DFT results

r2SCAN meta-GGA run on NbGaSi (Cmcm, orthorhombic) finished: modulus of rigidity = 113 GPa, Young's modulus = 273 GPa